{"compound": "HfZrTiTe6", "space_group": "P3m1", "method": "rev-vdW-DF2", "density of states within about 0.4 eV of the Fermi energy [states/eV per atom]": 0.387}